Simulation summary

rev-vdW-DF2 gives the dissociation of adsorbed CCH$_{2}$OH into adsorbed CCHOH and H on Ru(0001) (remark: this method missed its lab check) an activation barrier relative to the adsorbed reactant of 0.12 eV.
r2SCAN+rVV10//rev-vdW-DF2 predicts that Mo(CO)(NO)(ads) → Mo(NO)(ads) + CO(ads) on Mo(110) (remark: the same calculation in rev-vdW-DF2 missed its lab check) has an activation barrier relative to the adsorbed reactant of 1.32 eV.
RPBE//rev-vdW-DF2 gives the reaction Al(N(CH3)2)(acac)* → Al(acac)* + N(CH3)2* on Al-terminated θ-CuAl2(001) (acac: acetylacetonate) an activation barrier relative to the adsorbed reactant of 1.23 eV.
rev-vdW-DF2 gives the dissociation of adsorbed CH$_{2}$COH into adsorbed CHCOH and H on Rh(111) (remark: this method missed its lab check) an activation barrier relative to the adsorbed reactant of 0.25 eV.
RPBE//rev-vdW-DF2 predicts that the reaction MoH2(Cp)* → MoH2* + (Cp)* on Si-terminated tetragonal MoSi2(112) (remark: a much lower path may exist; the saddle is mainly another motion than the bond's breaking) has an activation barrier relative to the adsorbed reactant of 1.69 eV.
rev-vdW-DF2 predicts that Ir(C$_{2}$H$_{5}$)(CO)$_{3}$(ads) → Ir(CO)$_{3}$(ads) + C$_{2}$H$_{5}$(ads) on Ir(111) (remark: this method missed its lab check; a ligand is bound by another atom than usual; the barrier may be far too high, as the path may not begin at the reactant's lowest pose) has an activation barrier relative to the adsorbed reactant of 1.43 eV.